Simulation summary

* titania (space group No. 180): vdW-DF-cx conduction-band effective mass 1.19 mₑ; vs experiment: TiO2 (anatase, I41/amd): electron mass 1 m_e (approximate)
* ordered In<sub>0.2</sub>Al<sub>0.8</sub>P (space group No. 160): PBE+D3(BJ) conduction-band effective mass 0.34 mₑ
* ordered Ga<sub>0.4</sub>Al<sub>0.6</sub>P<sub>0.4</sub>As<sub>0.6</sub> (space group No. 8): DFT (LDA) (remark: doubtful) conduction-band effective mass 0.33 mₑ
* YScGeSiO7 (space group P1, triclinic): DFT-PBE conduction-band effective mass 0.54 mₑ
* H<sub>16</sub>AsP<sub>3</sub>F<sub>4</sub> (space group No. 8): PBE+D3(BJ) conduction-band effective mass 0.62 mₑ
* gallium hafnium molybdenum oxide Ga<sub>2</sub>HfMoO<sub>8</sub> (space group No. 8): DFT-PBEsol (remark: doubtful) conduction-band effective mass 2.35 mₑ
* HfSiO4 (space group I-4m2): DFT-r2SCAN conduction-band effective mass 1.48 mₑ
* scandium zinc aluminum oxide ScZnAlO<sub>4</sub> (space group No. 160): DFT (LDA) conduction-band effective mass 0.42 mₑ
* NbMoReS6 (space group Cm), sheet, 1 layer: PBE+D3(BJ) (remark: doubtful) conduction-band effective mass 0.75 mₑ
* ordered LiZnAs<sub>0.75</sub>P<sub>0.25</sub> (space group No. 215): DFT (LDA) conduction-band effective mass 0.08 mₑ
* alpha-molybdenum ditelluride, isolated sheet, 2 layers: rev-vdW-DF2 conduction-band effective mass 0.55 mₑ
* PbSnO2 (space group P4mm), sheet, 1 layer: rev-vdW-DF2 conduction-band effective mass 0.53 mₑ
* tin platinum sulfide SnPtS<sub>4</sub> (space group No. 10): GLLB-SC conduction-band effective mass 0.49 mₑ
* cadmium tungsten nitride Cd<sub>3</sub>WN<sub>4</sub> (space group No. 31): GLLB-SC conduction-band effective mass 0.68 mₑ
* SnSSe (space group No. 8), isolated sheet, 2 layers: DFT (LDA) (remark: doubtful) conduction-band effective mass 0.34 mₑ
* SnGeBi4Te8 (space group C2/m), sheet, 1 layer: rev-vdW-DF2 conduction-band effective mass 0.10 mₑ